Computed values

harmonic transition-state theory on r2SCAN+rVV10//rev-vdW-DF2 predicts that the reaction TaCl5* + AlI2* → TaCl4* + AlClI2* on Al-terminated Al3Ta(110) (remark: the same calculation in rev-vdW-DF2 missed its lab check on barriers; the program warned about an electronic state) has a log10 of the reverse rate constant in s⁻¹ at 300 °C, per site at unit coverages of 0.2.
HSE06 on r2SCAN geometries gives a Ga atom (bonded to 4 O at 1.81 to 1.93 Å) in a-InGaZnO4 (low density, 5.53 g/cc) (defect-free, quenched sample 7) (remark: such values missed their lab check; a learned potential made the glass) a C_Q(⁷¹Ga) of 20.2 MHz.
r2SCAN+rVV10 gives a gain peak (mostly the P-H stretch of PH2 bonded to Si) in the infrared difference spectrum (after less before, reacting groups only, field normal to the surface, 20 cm-1 line width) of the step PH3(g) → PH2* + H* (at the two atoms of one dimer (bare Si and bare C)) on clean Si(001)-2×1 (2.4 nm² cell) (remark: not checked against measurements; this method's intensities are noisy on Si and Ge, and weak ones by twofold or more; the product may have lower forms) an increase in infrared intensity per cell (equivalent single line of the same height) of 2.4 km/mol.
HSE06 (partly with r2SCAN force constants) + T-matrix and Boltzmann transport gives a titanium substitutional on hafnium in monoclinic hafnium(IV) oxide in P21/c (neutral, 1e20 defects/cm³, averaged over directions) (remark: the same calculation in r2SCAN missed its lab check; the host's anharmonic force constants fit less well than usual) a lattice thermal conductivity at 300 K with defect scattering from the mass difference only of 12.3 W/(m·K) and a lattice thermal conductivity κL at 300 K including only the force-constant perturbation of the defect of 11.6 W/(m·K).
r²SCAN gives RhAl (CsCl prototype), Σ3 (112)[1-10] symmetric tilt grain boundary, Mo on Rh site (substituting on the most compressed Rh site, one solute atom per 0.87 nm²) (remark: not checked against measurements) an E_seg vs. substitutional solute in bulk RhAl (E_seg < 0: segregation favored) of 0.23 eV.
r2SCAN+rVV10//rev-vdW-DF2 predicts that transfer of CH2 from adsorbed Pt(CH2) to the Pt(111) surface, leaving a Pt adatom (remark: the same calculation in rev-vdW-DF2 missed its lab check) has a transition-state energy relative to the adsorbed reactant of 0.79 eV.
LDA gives zinc-blende-type AlN alloyed with Mg and Hf at cation fractions of 12.5% and 12.5%, respectively (stress-free, one quasi-random Al36Mg6Hf6N48 cell) (remark: not checked against measurements) a total energy difference with respect to the wurtzite phase of 49.1 meV per formula unit.
BEEF-vdW on rescaled rev-vdW-DF2 geometries gives Al in place of one Mo atom 4.6 Å below the Mo(100) surface (remark: the same calculation in rev-vdW-DF2 missed its lab check on pure metals) a ΔE_sub (Al from Al(s), Mo to Mo(s)) of -0.15 eV.
harmonic transition-state theory on r2SCAN+rVV10//rev-vdW-DF2 predicts that the reaction HMe-amd* → Me-amd* + H* on Al/Ir-terminated IrAl(110) (HMe-amd: N,N'-dimethylacetamidine, Me-amd: N,N'-dimethylacetamidinate) (remark: the same calculation in rev-vdW-DF2 missed its lab check on barriers) has a log10 of the rate constant of the forward reaction in s⁻¹ at 200 °C of 11.5, a log10 of the rate constant of the forward reaction in s⁻¹ at 300 °C of 12.1, a log10 of the rate constant of the forward reaction in s⁻¹ at 400 °C of 12.5, a log10 of the reverse rate constant in s⁻¹ at 300 °C, per site at unit coverages of 3.9 and a log10 of the reaction probability per incident gas molecule at 300 °C of 0.0.
CCSD(T)//PBE0-D3(BJ) predicts that the gas-phase reaction GeI4 + HF → GeFI3 + HI has a ΔrH(298 K) of 28.9 kJ mol⁻¹.
ωB97X-D3(BJ) predicts that gaseous SiMe2(NEtMe) (name: (ethylmethylamido)dimethylsilicon) has an E_ZPE of 5.054 eV.
PBE0-D4//rev-vdW-DF2 gives gaseous Os3(CO)12 in the saturated vapor over solid Os3(CO)12 (molecular crystal, space group P21/c, 4 formula units per primitive cell) (remark: the same calculation in rev-vdW-DF2 missed its lab check on differences between like compounds; melting and decomposition are ignored; this method overstates metal-organics' vapor pressures, on average over tenfold) a mole fraction at the temperature giving a vapor pressure of 1 Torr of 1.
rev-vdW-DF2 predicts that Ir(PF3)2 adsorbed on the Ir (111) facet has a net charge of the adsorbed species by Bader analysis of 0.02 e, a ΔWF on adsorption, 1.03 nm² per adsorbate of -0.02 eV and a largest harmonic frequency of the adsorbed species of 875 1/cm.
r2SCAN on HSE06 geometries predicts that As on Al's site in α-Al2O3 in R-3c (charge -3, spin 1/2, about C1 symmetry, nucleus: O with 4 Al at 1.83 to 2.00 Å, 2.89 Å from the atom with the most spin) (remark: this charge is never the stable one; in a test radical the isotropic part was over 25% off the all-electron value) has an isotropic ¹⁷O hyperfine constant A_iso of -69.9 MHz and a ¹⁷O anisotropic HFCC A_aniso (A∥ = A_iso + 2A_aniso) of -6.49 MHz.
transition-state theory on r2SCAN+rVV10 gives Hf(NO3)4 adsorbed on a full inhibitor layer of acetylacetone (enol) (bound by Hacac + NH2* → C5H7O2* + NH3; 3.4 per nm²) on NH2/NH-terminated amorphous Si3N4 (4.3 NH2/nm², 4.3 NH/nm²) (1.16 nm² cell, gas at 10 Pa) (remark: not checked against measurements; one patch of a glass that a learned potential made; the slab has a lower form; with estimated vibrations) a base-10 logarithm of the equilibrium fractional coverage of the intact adsorbate at 250 °C, without reactions of -1.3.
LDA predicts that defective WZ Ga0.75Sc0.25N ([V_cation] = 2.08% of cation sites, [V_N] = 2.08% of N sites, mutually compensating) (stress-free, one quasi-random Ga35Sc12N47 cell, single domain) (remark: the same calculation in r2SCAN+rVV10 missed its lab check) has a d33 of 8.6 pm/V, a d31 of -3.3 pm/V, a d15 of -3.9 pm/V and a piezoelectric strain coefficient d33,f of a laterally clamped film, along c of 5.74 pm/V.
r2SCAN + transition-state theory gives an interstitial H2 molecule in amorphous Ga2O3 (mean over sites beside voids) (remark: a learned potential made the glass; not checked against measurements) a common logarithm of the H2 jump rate over the lowest barrier, per second, 100 °C, charge state 0 of -7.7, a common logarithm of the H2 jump rate over the lowest barrier, per second, 250 °C, charge state 0 of -2.1 and a common logarithm of the H2 jump rate over the lowest barrier, per second, 400 °C, charge state 0 of 0.9.
HSE predicts that V_O in a-In-Ga-O (In:Ga = 3:1) (28 sampled sites that can trap electrons, Fermi level at the conduction band minimum) (remark: a learned potential made the glass; not checked against measurements) has a proportion of sites with a stable charge of +2 of 86 % and a proportion of sites with a stable charge of 0 of 14 %.
rev-vdW-DF2 predicts that the reaction Rh(Cp)* → Rh* + (Cp)* on Rh(211) (remark: this method puts whole depositions too far uphill) has a ΔE of reaction with adsorbates at infinite separation of 0.12 eV.
ωB97M-V//ωB97X-D3(BJ) gives the gas-phase dissociation Mo(MeCp)(CO)2⁺ → Mo(CO)2⁺ + MeCp (remark: not checked against measurements; a ground state's spin is unsure) a 0 K dissociation energy of 4.40 eV.
ωB97X-D3(BJ) predicts that the gas-phase reaction Hf(CH3)2Cp2 + SiF(OSiH3)3 → Hf(CH3)Cp2F + Si(CH3)(OSiH3)3 (second reactant: a molecular model of a fluoride; surface modeled: silica) has a length of the new silicon–carbon bond in the second reaction product of 1.84 Å, a Mayer bond order of the new Si-C bond in the second product of 1.22 and a Hirshfeld (stockholder) charge on the reaction-centre Si of the second product of 0.57 e.
r²SCAN gives interstitial Cl in amorphous In-Ga-Zn oxide (In:Ga:Zn = 2:1:1) (charge -1, as a chloride ion, with Cl bonded to Zn at 2.53 Å, Ga at 2.58 Å, In at 2.68 Å) (remark: a learned potential made the glass) an ω_max of the defect (harmonic, host fixed) of 249 1/cm and an AIM charge q(Cl) of that atom of -0.69 e.
r2SCAN+rVV10 gives a shorted capacitor of tetragonal (P4mm) PbTiO3 (001) between Rh-ended RhAl(001) electrodes (17 cation planes thick, ending in PbO, CsCl-type RhAl strained to fit the film, abrupt single-domain model) (remark: this method missed its lab check; the electrode is strained by up to 7.8%; includes any change in the interface's bonding) a change in the interfacial barrier EC − EF on ferroelectric switching (P away from minus toward the electrode) of 0.26 eV, an n-type Schottky barrier shift for P away from the electrode relative to P toward it, rescaled to a thick ferroelectric layer of 0.27 eV and an effective charge-screening length l_eff of 0.013 Å.
scalar-relativistic ωB97M-V predicts that a neutral Rb atom interacting with a neutral Hf atom in vacuum (lowest electronic state found, head-on collision, by centre-of-mass energy) (remark: not checked against measurements) has an internuclear separation at closest approach for E = 300 eV of 0.932 Å, an internuclear separation at closest approach for E = 1000 eV of 0.685 Å and an internuclear separation at closest approach for E = 3000 eV of 0.507 Å.